Calculated properties

Task: estimate the LAK on r2SCAN geometries result for an In atom (neighbours O at 2.09, 2.18, 2.21, 2.29 and 2.29 Å; nearest metal Ga at 2.96 Å; 1.85 Å from the defect) at an O vacancy (charge +2; the missing O was bonded to 2 In and 1 Ga; nearest metals In at 1.9 Å, In at 2.5 Å, Ga at 2.7 Å, Ga at 3.4 Å and In at 3.8 Å) in low-density a-InGaZnO$_{4}$ (ρ = 4.75 g/cm³) (remark: such values missed their lab check, which had only other elements; a learned potential made the glass).
Answer: ¹¹⁵In nuclear quadrupole coupling constant (C_Q) -248 MHz and asymmetry η$_{Q}$ of the quadrupole coupling tensor 0.39